| crystal | case | method | remark | ε(0/-1) − E_VBM, 4H-SiC [eV] | 0/-1 ionization level below the CBM of 4H-SiC [eV] | E(0/-1) − EV, with EV of amorphous SiO2 [eV] | trap depth below the conduction band of amorphous SiO2, 0/-1 transition [eV] |
|---|---|---|---|---|---|---|---|
| near-interface H interstitial in nitrided SiO2/4H-SiC on the polar faces | 4.7 Å into the 4H-SiC from interface 2, the C face, (000-1), of 4H-SiC against nitrided SiO2, bonded to 1 C at charge +1, bonded to 4 Si at charge -1 | HSE06 | one site in one model; a metastable level; its depth differs with its charge; this method missed its lab check | 1.29 | 1.85 | 3.61 | 3.86 |